Simulation summary

Zn on the Zr site in baddeleyite (zirconium(IV) oxide) (spin state with total moment 1 μB for defect charge -1 and 0 μB for defect charge -2) was studied in r²SCAN (remark: one charge is never the lowest (negative U)), where its ΔQ (-1/-2) equals 2.31 amu^½ Å and its maximum atomic displacement between charge states -1 and -2 equals 0.19 Å.
P on the Si site adjacent to a H interstitial defect in quartz (silicon(IV) oxide) (P3221) (spin state with total moment 0 μB for defect charge +2 and 1 μB for defect charge +1) was studied in r²SCAN (remark: it has rearranged away from the named sites; one charge is never the lowest (negative U); the pair isn't bound at some charges), where its ΔQ (+2/+1) equals 7.26 amu^½ Å and its maximum atomic displacement between charge states +2 and +1 equals 1.05 Å.
Within HSE06, Au at a substitutional site adjacent to B at a substitutional site in diamond cubic elemental silicon (Fd-3m) (spin state with total moment 2 μB for defect charge 0 and 3 μB for defect charge -1) (remark: the spin is unsure; the pair isn't bound at some charges) is found to have a ΔQ (0/-1) of 1.38 amu^½ Å and a maximum atomic displacement between charge states 0 and -1 of 0.09 Å.
A C antisite on the Si site adjacent to F on the C site in 4H-carborundum (P63mc) (on the hexagonal site of Si and the quasi-cubic site of C, magnetic moment 0 μB at charge +3 and 1 μB at charge +2, metastable configuration at charge +3) was studied in DD-r2SCAN, where its ΔQ (+3/+2) equals 0.64 amu^½ Å and its maximum atomic displacement between charge states +3 and +2 equals 0.06 Å.
Within HISS, Y on Hf's site next to interstitial H in monoclinic HfO2 (P21/c) (net spin 1 μB at charge -1 and 0 μB at charge -2, in a metastable form at charge -1) (remark: one charge is never the lowest (negative U); the pair isn't bound at some charges) is found to have a ΔQ (-1/-2) of 4.00 amu^½ Å and a maximum atomic displacement between charge states -1 and -2 of 0.55 Å.
W on Al's site in α-Al2O3 (R-3c) (net spin 3 μB at charge 0 and 2 μB at charge -1) was studied in HISS (remark: a lower state was found), where its ΔQ (0/-1) equals 1.94 amu^½ Å and its maximum atomic displacement between charge states 0 and -1 equals 0.13 Å.
Within HISS, N on the O site in cubic yttrium sesquioxide (spin state with total moment 1 μB for defect charge 0 and 0 μB for defect charge -1) is found to have a ΔQ (0/-1) of 2.23 amu^½ Å and a maximum atomic displacement between charge states 0 and -1 of 0.13 Å.